Compound, Space group, Functional, Theoretical absorption onset relative to the band gap [eV], Double refraction for 589 nm light, Real part of the complex refractive index at 589 nm
Ti5CaSr2Ba2O15, #6, "an independent-particle absorption spectrum (r2SCAN, shifted to HSE06's gap)", 0.58, 0.054, 2.26
Ti2Y2O5S2, #139, "an independent-particle absorption spectrum (r2SCAN, shifted to HSE06's gap)", 0.84, 0.059, 2.50